Computed values

With DFT (r2SCAN), we obtain for ordered InMg0.5Zn0.5SiN3 (P1, No. 1) (superlattice with a 1 + 1 repeat) a mean separation ⟨d⟩ between magnesium and its 4 closest neighbors of 2.082 Å.